Computed values

r2SCAN gives ordered Rb<sub>0.4</sub>Na<sub>0.6</sub>Br [#12] (uniaxially strained by -1% along [001]) a lattice constant a of 15.69 Å, a lattice constant b of 4.512 Å, a lattice constant c of 11.14 Å, a density of 3.278 g/cm³, a mean distance to the nearest neighbour of 2.996 Å and a shortest distance from Na to its first shell of neighbours of 2.839 Å.